HfSi4C5 in P3m1; GFN1-xTB (tight binding) (remark: doubtful: the cell is unstable against strain in DFT); elastic constant C44: 8.41 GPa; Poisson's ratio (Hill average): 0.373